At the harmonic transition-state theory on r²SCAN+rVV10//rev-vdW-DF2 level, AlH(CH$_{3}$)$_{2}$* → Al(CH$_{3}$)$_{2}$* + H* on Al/Ni-terminated NiAl(110) with 3.7 (Cp) per nm² already adsorbed (in-plane cell area 1.64 nm²) (remark: the same calculation in rev-vdW-DF2 missed its lab check on clean surfaces' barriers; an adsorbed state may be short-lived; the layer rearranges into a higher form than its reference, and a lower one may exist) shows a log10 of the backward rate constant in s⁻¹ (300 °C, per site at unit coverages) of 10.4.

At the harmonic transition-state theory on optB88-vdW//rev-vdW-DF2 level, CH$_{3}$CH$_{2}$OH* → CH$_{3}$CHOH* + H* on Mo(110) precovered with 8.9 Cl/nm² (in-plane cell area 1.12 nm²) (remark: the same calculation in rev-vdW-DF2 missed its lab check on clean surfaces' barriers; the layer rearranges into a higher form than its reference, and a lower one may exist; an adsorbed state may be short-lived; only an estimate, as no saddle converged) shows a log10 of the backward rate constant in s⁻¹ (300 °C, per site at unit coverages) of 13.1.

At the harmonic transition-state theory on optB88-vdW//rev-vdW-DF2 level, the reaction IrH(PF3)4* → Ir(PF3)4* + H* on Ir(111) precovered with 5.0 O per nm² (1.61 nm² cell) (remark: the same calculation in rev-vdW-DF2 missed its lab check on clean surfaces' barriers; a pose with a barely broken bond is lower; an adsorbed state may be short-lived; the saddle is mainly another motion than the bond's breaking) shows a log10 of the backward rate constant in s⁻¹ (300 °C, per site at unit coverages) of 13.1.

According to harmonic transition-state theory on r²SCAN+rVV10//rev-vdW-DF2, the reaction Ru(cyclo[CH2CHCHCHCHCH])(PhEt)* → Ru(PhEt)* + cyclo[CH2CHCHCHCHCH]* on Ru(0001) (PhEt: ethylbenzene) (remark: the same calculation in rev-vdW-DF2 missed its lab check on barriers; only an estimate, as no saddle converged) has a log10 of the backward rate constant in s⁻¹ (300 °C, per site at unit coverages) of 2.9.